Computed values

According to HSE06@PBE, a nanosheet of Bi2SeTe2 (uniaxially strained in-plane by +2%, normal to a shortest lattice vector, remaining dimensions unchanged) (remark: doubtful) has a valence band maximum below the vacuum level of 6.2 eV.
At the LDA level, a nanosheet of SnSb2Te4 (+3% in-plane biaxial strain) shows a valence band maximum below the vacuum level of 5.2 eV.
According to HSE06@PBE, a nanosheet of GeBi2Te4 (uniaxial ΔL/L0 = -1% along the in-plane direction orthogonal to a shortest lattice vector) (remark: doubtful) has a valence band maximum below the vacuum level of 4.8 eV.
According to PBEsol, a sheet of GeSb2S4 (remark: doubtful) has a valence band maximum below the vacuum level of 6.2 eV.
According to PBEsol, a nanosheet of InScSTe2 (+2% in-plane biaxial strain) (remark: doubtful) has a valence band maximum below the vacuum level of 5.2 eV.
At the r2SCAN level, a nanosheet of TlI (thallium(I) iodide) (+3% in-plane biaxial strain) shows a valence band maximum below the vacuum level of 5.7 eV.
At the HSE06 level, a nanosheet of BiSbS3 (remark: doubtful) shows a valence band maximum below the vacuum level of 6.6 eV.
According to r2SCAN, a nanosheet of WSeTe (remark: doubtful) has a valence band maximum below the vacuum level of 4.7 eV.
At the LDA level, a nanosheet of ordered GeS0.5Se0.5 (remark: doubtful) shows a valence band maximum below the vacuum level of 4.9 eV.
According to PBEsol, a sheet of CrPSe4 has a valence band maximum below the vacuum level of 5.2 eV.
At the HSE06@PBE level, a sheet of ZrS2 shows a valence band maximum below the vacuum level of 7.0 eV.
At the HSE06@PBE level, a sheet of PbS (on the lattice of SnS) shows a valence band maximum below the vacuum level of 4.6 eV.
According to rSCAN, a nanosheet of MnPS3 (manganese phosphorus trisulfide) (remark: not the ground state) has a valence band maximum below the vacuum level of 5.4 eV.
At the r2SCAN level, a nanosheet of HfS2 (hafnium disulfide) (-1.5% in-plane biaxial strain) shows a valence band maximum below the vacuum level of 6.6 eV.
At the PBEsol level, a nanosheet of HfPtSe2Te2 (remark: doubtful) shows a valence band maximum below the vacuum level of 4.7 eV.
According to WC, a sheet of ZrSSe (on the lattice of PtSSe) (remark: doubtful) has a valence band maximum below the vacuum level of 5.5 eV.
According to LDA, a nanosheet of BiCl3 (bismuth chloride) (uniaxial ΔL/L0 = +1.6% along the in-plane direction orthogonal to a shortest lattice vector) has a valence band maximum below the vacuum level of 7.8 eV.
According to SCAN, a nanosheet of Nb2HfMoS4Se4 (remark: doubtful) has a valence band maximum below the vacuum level of 6.0 eV.
According to vdW-DF2, a nanosheet of MnNi2Cl6 (manganese nickel chloride) has a valence band maximum below the vacuum level of 6.8 eV.
According to PBE, a nanosheet of Sn3Se4S2 (uniaxial ΔL/L0 = -2% along the in-plane direction orthogonal to a shortest lattice vector) has a valence band maximum below the vacuum level of 6.1 eV.
At the PBE level, a nanosheet of BiSbSe3 (+1% in-plane biaxial strain) shows a valence band maximum below the vacuum level of 5.7 eV.
According to PBE, a nanosheet of TlGaSSe (remark: doubtful) has a valence band maximum below the vacuum level of 5.3 eV.
According to r2SCAN, a nanosheet of GeSb2Se2Te2 (remark: doubtful) has a valence band maximum below the vacuum level of 6.0 eV.
At the PBE level, a nanosheet of MnZnPCl (remark: not the ground state; doubtful) shows a valence band maximum below the vacuum level of 4.7 eV.